Calculated properties

Within r2SCAN, Vac_Sc[0] (site 1 of 2) in Y₄Sc₃InN₈ (P2/m, no. 10) (32-atom supercell, elemental reference states) is found to have an E_form of 10.26 eV.
Within MACE-MPA-0 (machine-learned potential), Zn_Sc[0] in ScZrZn₂ (Fm3̄m, no. 225) (32-atom supercell, elemental reference states) is found to have an E_form of 0.64 eV.
Within LDA, Vac_Ga[0] (6-fold site) in Ni₆ZnGa₈ (R3̄, no. 148) (30-atom supercell, elemental reference states) (remark: doubtful: it includes the strain energy of another functional's geometry) is found to have an E_form of 2.53 eV.
Within HSE06, Va_V[0] in HfZrV₄ (F4̄3m, no. 216) (24-atom supercell, elemental reference states) (remark: doubtful: it includes the strain energy of another functional's geometry) is found to have an E_form of 1.78 eV.
Vac_Co[0] (site 2 of 5) in FeCo₁₄Ge (P4/mmm, no. 123) (32-atom supercell, elemental reference states) was studied in r2SCAN (remark: doubtful: it includes the strain energy of another functional's geometry), where its E_form equals 1.62 eV.
Vac_Li[0] (6-fold site) in Li₂MnTeO₆ (C2, no. 5) (30-atom supercell, elemental reference states) was studied in mBEEF (remark: doubtful: it includes the strain energy of another functional's geometry), where its E_form equals 4.41 eV.
Within PET-OMat-S (machine-learned potential), As_P[0] in In₄PAs₂Sb (P4̄2m, no. 111) (32-atom supercell, elemental reference states) is found to have an E_form of -0.09 eV.
Within LDA, Vac_Al[0] (6-fold site) in Al₂S₃ (C2/m, no. 12) (Al-rich case, periodic cell with 60 atoms) (remark: doubtful: it includes the strain energy of another functional's geometry) is found to have an E_form of 5.90 eV.
Al_Ge[0] in Sr₂Au₄Al₃Ge (P4̄m2, no. 115) (40-atom supercell, elemental reference states) was studied in r²SCAN+SOC (remark: doubtful: it includes the strain energy of another functional's geometry), where its E_form equals -0.72 eV.
Seᵢ[0] in Sn₅Se₄ (P2₁/c, no. 14) (Sn-rich case, periodic cell with 36 atoms) was studied in PBEsol, where its E_form equals 1.32 eV.
Within PBEsol, a neutral C vacancy in LiCO2 (P21/c) (32-atom cell, from the pure elements) is found to have an E_form of 3.40 eV.
Within OFR2, a neutral Mg-on-As antisite in Mg4Rh7As6 (Im-3m) (34-atom cell, from the pure elements) (remark: doubtful: it includes the strain energy of another functional's geometry) is found to have an E_form of 0.58 eV.